{"compound": "Ta₃V", "space_group": "Cmcm", "method": "r2SCAN meta-GGA", "E_form [eV per atom]": 0.02}